Calculated properties

1. third transition state in the aqueous cleavage of the Si-Si bond of SiH(OH)2-SiH3 (a cluster model of silicon) by HF2⁻ with NH4⁺, 3 further explicit waters, etchant at 1 mol/L, its parts already together, associative path; at this point: 3 H transfers: ωB97M-V/SMD//B3LYP-D4 IAO partial charge of the central Si 1.71 e, IAO charge q(Si) of the leaving atom -0.12 e
2. second saddle point along the path for aqueous-phase Si–N cleavage by H₂F₃⁻ in a Si(NHSiH₃)₂(NH₂)–NH₂ cluster representing silicon nitride, 3 further explicit waters, etchant at 1 mol/L, associative path; at this point: Si-N breaks: ωB97M-V/SMD//B3LYP-D4 IAO partial charge of the central Si 1.85 e, IAO charge q(N) of the leaving atom -0.88 e
3. third transition state in the aqueous cleavage of the Si-Si bond of SiF3-Si(SiH3)(GeH3)2 (a cluster model of SiGe) by HF, 3 further explicit waters, etchant at 1 mol/L, associative path; at this point: Si-O forms and H transfer: ωB97M-V/SMD//B3LYP-D4 IAO partial charge of the central Si 2.17 e, IAO charge q(Si) of the leaving atom -0.35 e, WBI of the forming Si–O bond 0.11
4. second intermediate in the aqueous cleavage of the Si-Si bond of SiH(OSiH3)(SiH3)-SiH3 (a cluster model of silicon's native oxide) by OH⁻ with N(CH3)4⁺, 3 further explicit waters, etchant at 1 mol/L, its parts already together, associative path; at this point: with the bond broken and a new group on the center: ωB97M-V/SMD//B3LYP-D4 IAO partial charge of the central Si 1.19 e, IAO charge q(Si) of the leaving atom -0.25 e
5. third transition state in the aqueous cleavage of the Si-H bond of SiH(CH3)2-H (a cluster model of hydrogen-rich SiC or SiCO) by F⁻, 3 further explicit waters, etchant at 1 mol/L, associative path; at this point: H transfer: ωB97M-V/SMD//B3LYP-D4 IAO partial charge of the central Si 1.48 e, IAO charge q(H) of the leaving atom -0.48 e
6. second intermediate in Si–Ge bond cleavage of Si(GeH₃)(OH)₂-GeH₃ (SiGe cluster model) by HF in water, 6 further explicit waters, etchant at 1 mol/L, associative path; at this point: with the bond broken and a new group on the center: ωB97M-V/SMD//B3LYP-D4 IAO partial charge of the central Si 1.61 e, IAO charge q(Ge) of the leaving atom -0.35 e, Wiberg index of the Si–F bond just formed 0.62
7. third intermediate in the aqueous cleavage of the Si-Si bond of SiH2(NH2)-SiH3 (a cluster model of silicon-rich nitride) by HF2⁻, 3 further explicit waters, etchant at 1 mol/L, associative path; at this point: with the bond broken and a new group on the center: ωB97M-V/SMD//B3LYP-D4 IAO partial charge of the central Si 1.43 e, IAO charge q(Si) of the leaving atom -0.30 e
8. the third transition state in the aqueous cleavage of the Si-Ge bond of SiH(GeH3)2-GeH3 (a cluster model of SiGe) by OH⁻ with N(CH3)4⁺, 3 further explicit waters, etchant at 1 mol/L, its parts already together, associative path; at this point: H transfer: ωB97M-V/SMD//B3LYP-D4 IAO partial charge of the central Si 0.75 e, IAO charge q(Ge) of the leaving atom -0.11 e
9. fifth transition state in the aqueous cleavage of the Si-Si bond of SiF3-SiH2OH (a cluster model of silicon) by HF2⁻, 3 further explicit waters, etchant at 1 mol/L, associative path; at this point: 3 H transfers: ωB97M-V/SMD//B3LYP-D4 IAO partial charge of the central Si 1.99 e, IAO charge q(Si) of the leaving atom 0.34 e
10. third transition state in the aqueous cleavage of the Si-Si bond of SiH2(NH2)-SiH3 (a cluster model of silicon-rich nitride) by OH⁻, 3 further explicit waters, etchant at 1 mol/L, associative path; at this point: H transfer: ωB97M-V/SMD//B3LYP-D4 IAO partial charge of the central Si 1.30 e, IAO charge q(Si) of the leaving atom -0.03 e
11. the intermediate in the aqueous cleavage of the Si-C bond of Si(OH)-CH2 at a corner of the cage Si4(CH2)6, whose other corners bear H (a cluster model of SiC) by acid hydrolysis with H3O⁺, 3 further explicit waters, etchant at 1 mol/L, dissociative path; at this point: with the bond broken and nothing in its place: ωB97M-V/SMD//B3LYP-D4 IAO partial charge of the central Si 1.59 e, IAO charge q(C) of the leaving atom -0.87 e
12. SiH(GeH₃)(OH)-GeH₃ cluster (model of SiGe) at the intermediate of Si-Ge bond scission by H₃O⁺ acid hydrolysis in water, 3 further explicit waters, etchant at 1 mol/L, direct path with no adduct; at this point: with the bond broken and a new group on the center: ωB97M-V/SMD//B3LYP-D4 IAO partial charge of the central Si 1.25 e, IAO charge q(Ge) of the leaving atom -0.30 e